{"compound": "ZrHfCN", "space_group": "P2/m", "method": "rev-vdW-DF2", "volume per atom [Å3/atom]": 12.3}
{"compound": "ZrFe2PbO6", "space_group": "R3", "system": "+2% [0001] uniaxial strain, lateral dimensions fixed", "method": "SevenNet-0 (machine-learned potential)", "energy relative to the unstrained structure [meV per atom]": 2.446, "σ_uniaxial (tensile > 0) [GPa]": 3.139}